- orthorhombic Ho$_{2}$CuGe$_{6}$ (011) surface (Amm2, No. 38), terminated by a half-occupied layer of Ge over Ho, Ge and Ge: r2SCAN meta-GGA work function 3.84 eV
- SmPd2Ge2 (I4/mmm), (101) face, top layer Sm, then Pd: r2SCAN meta-GGA work function 2.56 eV